First-principles data

We ran HSE06+D3 on strontianite (SrCO3) in Pnma and found that its calculated least direct gap is 6.51 eV.